DFT results

Calculations on the Ga<sub>Si</sub> defect in LaRu<sub>3</sub>Si<sub>2</sub> (space group P6/mmm, No. 191) (8.33% Ga) with r2SCAN yield an electronic density of states near the Fermi level (within about 0.4 eV) of 0.717 states/eV per atom. Calculations on the neutral Cu<sub>i</sub> defect in CdP<sub>2</sub>Si (space group P3m1, No. 156) (36-atom cell) with LDA yield an electronic density of states near the Fermi level (within about 0.4 eV) of 0.257 states/eV per atom. With PBE, we obtain for MgRuSn<sub>4</sub> (space group I4/mcm, No. 140) an electronic density of states near the Fermi level (within about 0.4 eV) of 0.237 states/eV per atom. With r2SCAN, we obtain for the neutral V<sub>Si</sub> defect (site 2 of 4) in HfSi<sub>4</sub>Ti (space group P2<sub>1</sub>/m, No. 11) (24-atom cell) an electronic density of states near the Fermi level (within about 0.4 eV) of 0.288 states/eV per atom.